{"compound": "gaseous GeCl(NH2)", "system": "name: amidochlorogermanium", "method": "ωB97M-V//ωB97X-D3(BJ)", "Ge 4p character of the excess-electron orbital in the relaxed anion [%]": 91, "Cl 3p character of the excess-electron orbital in the relaxed anion [%]": 6, "rms radius of the anion orbital holding the extra electron after geometry relaxation [Å]": 2.0}
{"compound": "RuAl (ruthenium aluminide)", "space_group": "Pm-3m", "system": "freestanding 1.04-nm-thick (100)-oriented thin film, 7-atomic-layer slab, Al termination on both surfaces, ordered Cl overlayer adsorbed on the upper one at a coverage of 5.6 atoms/nm²", "method": "PBEsol on rescaled r2SCAN geometries", "remark": "this method missed its lab check on elements' work functions", "work function Φ averaged over both faces [eV]": 4.09}